Calculated properties

monoclinic TiZrHf2O8 (Cm), -3% biaxial strain in the (010) plane, other dimensions held
functional: r2SCAN
effective mass of electrons: 0.96 m0